Calculated properties

Compound & System & Theory & Remark & Result \\
\hline
gaseous In(nBu) & name: butylindium & ωB97M-V//ωB97X-D3(BJ) & not checked against measurements & adiabatic ionisation potential (AIP) 6.86 eV \\
gaseous Ga(CF3) & name: (trifluoromethyl)gallium & B2GP-PLYP-D3(BJ)//ωB97X-D3(BJ) & not checked against measurements & adiabatic ionisation potential (AIP) 8.49 eV; VEA 0.51 eV; electron affinity E(optimized neutral) − E(optimized anion) 0.59 eV; VDE of the anion 0.65 eV \\
gaseous NFBr2 & name: dibromofluoroamine & PBE0-D3(BJ)//ωB97X-D3(BJ) & not checked against measurements & adiabatic ionisation potential (AIP) 9.61 eV; VEA 1.26 eV; AEA (highly stretched anion) 2.53 eV; vertical detachment energy of the anion (strongly elongated geometry) 3.42 eV \\
gaseous CuFCl & name: chlorofluorocopper & r²SCAN-D4//ωB97X-D3(BJ) & not checked against measurements; an electronic state is unsure; a ground state's spin is unsure & adiabatic ionisation potential (AIP) 11.51 eV \\